Computed values

compound	symmetry	functional	atomic volume [Å³ per atom]
CaInP	P3m1	PET-OMAD-S (machine-learned potential)	25.1